Computed values

Within PBEsol (partly with r2SCAN force constants) + T-matrix and Boltzmann transport, a W-on-Si substitution in 4H-SiC (P6_3mc) (4H polytype, quasi-cubic (k) Si site, charge +2, no free-carrier scattering, 1e20 defects/cm³, 300 K, relaxation-time approximation) (remark: the same calculation in r2SCAN missed its lab check on dopants that give free carriers; the defect's scattering is probably a little low; from a small supercell, whose images affect the defect strongly) is found to have a phonon frequency at 50% cumulative lattice thermal conductivity of 3.7 THz and a phonon mean free path Λ corresponding to a normalized cumulative thermal conductivity of 50% of 120 nm.
A Cr-on-In substitution in ZnInGaO4 (R3m) (ordered model, neutral, 3 unpaired electrons, 1e20 defects/cm³, 300 K, relaxation-time approximation) was studied in PBEsol (partly with r2SCAN force constants) + T-matrix and Boltzmann transport (remark: the same calculation in r2SCAN missed its lab check; leaves out scattering by the defect's spin or reorientation; the real, disordered material conducts heat much less well), where its phonon frequency at 50% cumulative lattice thermal conductivity equals 1.6 THz and its phonon mean free path Λ corresponding to a normalized cumulative thermal conductivity of 50% equals 210 nm.
Within r2SCAN + T-matrix and Boltzmann transport, a Pb-on-In substitution in InP (charge +1, no free-carrier scattering, 1e20 defects/cm³, 300 K, relaxation-time approximation) (remark: this method missed its lab check on dopants that give free carriers; the defect's scattering is probably a little low) is found to have a phonon frequency at 50% cumulative lattice thermal conductivity of 1.2 THz and a phonon mean free path Λ corresponding to a normalized cumulative thermal conductivity of 50% of 300 nm.
An As-on-Al substitution in α-Al2O3 (R-3c) (neutral, 1e20 defects/cm³, 300 K, relaxation-time approximation) was studied in r2SCAN + T-matrix and Boltzmann transport (remark: this method missed its lab check), where its phonon frequency at 50% cumulative lattice thermal conductivity equals 3.9 THz and its phonon mean free path Λ corresponding to a normalized cumulative thermal conductivity of 50% equals 48 nm.
Within r2SCAN + T-matrix and Boltzmann transport, interstitial P in BN (F-43m) (charge +3, no free-carrier scattering, 1e20 defects/cm³, 300 K, relaxation-time approximation) (remark: this method missed its lab check on dopants that give free carriers; the defect's scattering is probably a little low) is found to have a phonon frequency at 50% cumulative lattice thermal conductivity of 4.8 THz and a phonon mean free path Λ corresponding to a normalized cumulative thermal conductivity of 50% of 810 nm.